{"compound": "C₆H₂₄N₄O₈", "space_group": "P1̄", "method": "r2SCAN+rVV10", "electron effective mass [electron masses]": 1.50}
{"compound": "potassium persulfate", "space_group": "P1̄", "method": "DFT-r2SCAN", "electron effective mass [electron masses]": 30.00}